{"formula": "rhombohedral Sr(N3)2 (strontium azide)", "sg": "R-3m, #166", "xc": "r²SCAN", "high-frequency dielectric constant": 2.74, "lowest Γ-point optical vibrational wavenumber [1/cm]": 84, "highest optical phonon frequency for q → 0 including the nonanalytic term [1/cm]": 2281}
{"formula": "Rb2SiAs2", "sg": "Ibam", "xc": "r2SCAN+rVV10", "volume [Å³/atom]": 32}
{"formula": "alpha-vanadia", "xc": "derived from perturbation theory for the dielectric response (r2SCAN)", "highest principal index of refraction": 2.48, "largest principal Born effective charge of V [e]": 6.79}
{"formula": "monoclinic barium gallium selenide Ba3Ga2Se6", "sg": "C2/c, #15", "xc": "r2SCAN+rVV10", "E_form [eV/atom]": -1.7}
{"formula": "rhombohedral Cu2Th3P2O4", "sg": "R-3m, #166", "xc": "r²SCAN", "magnetization M [μB/atom]": 0.0}
{"formula": "Ti2CS MAX phase", "xc": "PET-OMAD, Reuss's bound at 300 K (on a structure that the potential relaxed and DFT didn't)", "KR (300 K, MLIP) [GPa]": 174, "measured": "bulk modulus = 191 GPa (MAX phase)"}
{"formula": "tetragonal LaNiBH", "sg": "P4/nmm, #129", "xc": "r2SCAN+rVV10", "ρ_calc [g/cc]": 6.40, "energy above the convex hull of competing phases [meV/atom]": 83, "energy of cohesion [eV/atom]": 4.95, "total density of states (TDOS) at EF [per eV per atom]": 0.60}
{"formula": "Rb2NaY(BO3)2", "sg": "P-3m1", "xc": "HSE", "high-frequency dielectric constant": 2.75, "lowest Γ-point optical vibrational wavenumber [1/cm]": 79, "highest optical phonon frequency for q → 0 including the nonanalytic term [1/cm]": 1331}